Simulation summary

film of cubic Ar (100) on trigonal MgAl2C2 (10-11)
functional: r2SCAN+rVV10 with HSE06 band edges
VBM of the film relative to the substrate: -7.22 eV
CBM of the film relative to the substrate: 0.668 eV

hexagonal MoSe2 (0001) on hexagonal BaAgP (0001)
functional: r2SCAN+rVV10
W_sep: 0.623 J/m2
closest atomic contact across the interface: 3.25 Å
dipole-induced potential shift at the interface: 2.63 eV

bcc Nb (110) on hexagonal Pr (0001)
functional: r2SCAN+rVV10
W_sep: 2.68 J/m2
closest atomic contact across the interface: 2.99 Å
work function difference (film minus the substrate): 1.37 eV

Pm-3m KZnF3(110) on F-43m GaAs(110)
functional: r2SCAN+rVV10
W_sep: 0.778 J/m2
closest atomic contact across the interface: 2.05 Å
dipole-induced potential shift at the interface: -0.988 eV

Hg0.25Cd0.6875Mg0.0625Te–InSb heterointerface, strained to In0.75Ga0.25Sb (110)
functional: HSE06 + spin-orbit coupling
VBM of the first layer relative to the second layer: -0.593 eV
calculated bandgap of the first layer: 0.880 eV

orthorhombic La4O4Se3 (100) on cubic SrS (100)
functional: r2SCAN+rVV10
W_sep: 0.687 J/m2
closest atomic contact across the interface: 2.60 Å
dipole-induced potential shift at the interface: 0.0761 eV

Im-3m W(110) on Fd-3m La2Hf2O7(110)
functional: r2SCAN+rVV10
remark: this method failed a lab check: work of separation
W_sep: 1.14 J/m2

film of tetragonal BaTiO3 (100) on tetragonal ThOSe (001)
functional: r2SCAN+rVV10 with HSE06 band edges
VBM of the film relative to the substrate: -0.235 eV
CBM of the film relative to the substrate: 1.74 eV

ScAlCO (No. 166)
functional: HSE06
calculated lowest direct bandgap: 2.42 eV

In0.1875Al0.125Ga0.6875P/AlP on GaAs(001)
functional: HSE06 + spin-orbit coupling
CBM of the second layer relative to the first layer: -0.473 eV
VBM of the first layer relative to the second layer: 0.469 eV
calculated bandgap of the first layer: 1.89 eV
calculated bandgap of the second layer: 1.89 eV

C2/c BeP2(110) on C2/m Y2Si2O7(110)
functional: r2SCAN+rVV10
W_sep: 0.869 J/m2
closest atomic contact across the interface: 1.59 Å
dipole-induced potential shift at the interface: 0.662 eV

Cmcm SnSe(010) on Fd-3m ZnFe2O4(100)
functional: r2SCAN+rVV10
W_sep: 1.01 J/m2
closest atomic contact across the interface: 2.13 Å
dipole-induced potential shift at the interface: -2.55 eV

B19 WIr (Pmma)
functional: r2SCAN
net magnetic moment μ: 0.0 μB per atom

trigonal Ni2In3 (01-11) on top of orthorhombic Zn2SnO4 (100) [spinel (110)]
functional: r2SCAN+rVV10 with HSE06 band edges
remark: this method failed a lab check: a barrier's change between two metals on one substrate
barrier height ΦBn: -0.0604 eV
barrier height ΦBp: 2.88 eV

BaAg2In5 (No. 71)
functional: r2SCAN
atomic volume: 26 A^3/atom

tetragonal ZrO2 (001) on cubic CoAl2O4 (100)
functional: r2SCAN+rVV10
W_sep: 2.69 J/m2
closest atomic contact across the interface: 1.82 Å
dipole-induced potential shift at the interface: -0.385 eV

hexagonal Sr (0001) on top of cubic CdSe (110)
functional: r2SCAN+rVV10 with HSE06 band edges
remark: this method failed a lab check: a barrier's change between two metals on one substrate
barrier height ΦBn: -0.344 eV
barrier height ΦBp: 1.73 eV

P6422 TaSi2(10-10) on P4/nmm LaCuOS(102)
functional: r2SCAN+rVV10
remark: this method failed a lab check: work of separation
W_sep: 2.03 J/m2

cubic ScPt (110) on orthorhombic ScAlO3 (110)
functional: r2SCAN+rVV10
remark: this method failed a lab check: work of separation
W_sep: 1.80 J/m2

1L SnS2 contacted by V (110)
functional: r2SCAN+rVV10 with HSE06 band edges
remark: the sheet didn't stay whole; this method failed a lab check: a barrier's change between two contacts, against spectra
barrier height ΦBn: 1.16 eV
barrier height ΦBp: 1.30 eV

cubic YN (100) on cubic C (100), coincidence cell 4
functional: r2SCAN+rVV10
closest atomic contact across the interface: 1.29 Å

2D heterostructure MoSi2N4/GaGeTe
functional: r2SCAN+rVV10
interfacial binding energy (Eb): 16.6 meV/Å²
interlayer separation: 3.57 Å
interface dipole (ID): -0.121 eV

cubic HfO2 (110) on orthorhombic Ca3VN3 (100)
functional: r2SCAN+rVV10
W_sep: 1.27 J/m2
closest atomic contact across the interface: 2.09 Å
dipole-induced potential shift at the interface: 0.552 eV

film of rutile CoF2 (101) on α-Mg3Sb2 (10-11)
functional: r2SCAN+rVV10 with HSE06 band edges
VBM of the film relative to the substrate: -3.12 eV
CBM of the film relative to the substrate: 1.33 eV

P4/mmm FePt(101) on Fm-3m CaTe(100)
functional: r2SCAN+rVV10
closest atomic contact across the interface: 2.71 Å
dipole-induced potential shift at the interface: 1.29 eV

Fdd2 Ba3P4(100) on C2/m AlNbO4(001)
functional: r2SCAN+rVV10 with HSE06 band edges
VBM of the film relative to the substrate: 3.70 eV
CBM of the film relative to the substrate: -0.347 eV

film of rhombohedral Cs2O (10-14) on triclinic Nb2Se9 (001)
functional: r2SCAN+rVV10 with HSE06 band edges
VBM of the film relative to the substrate: -0.189 eV
CBM of the film relative to the substrate: 0.591 eV

Al0.5Ti0.5O1.27N0.32 in contact with GaN
functional: dielectric-dependent PBE0
remark: a learned potential made the glass
calculated Eg (insulator): 4.30 eV

bilayer Pb2Bi2S5
functional: r2SCAN+rVV10
remark: this method failed a lab check: work of separation
work of separation W_sep: 0.283 J/m2

cubic LuPd (110) on fcc Co (100), coincidence cell 4
functional: r2SCAN+rVV10
W_sep: 3.23 J/m2
closest atomic contact across the interface: 2.63 Å
work function difference (film minus the substrate): -0.866 eV

Pm-3m YPt3(110) on Ia-3 Sc2O3(110)
functional: r2SCAN+rVV10
remark: this method failed a lab check: work of separation
W_sep: 1.57 J/m2

orthorhombic MgGeN2 (100) on orthorhombic Cu2CdGeS4 (110)
functional: r2SCAN+rVV10
W_sep: 0.882 J/m2
closest atomic contact across the interface: 1.68 Å
dipole-induced potential shift at the interface: 0.456 eV